When PdAgN2 (R-3m) is calculated with r²SCAN, the density is 8.004 g/cm³, the mean distance to the nearest neighbour is 2.048 Å, the lattice constant a is 3.062 Å, the lattice constant c is 18.57 Å and the mean distance from the N site to its 4 nearest neighbours is 2.054 Å.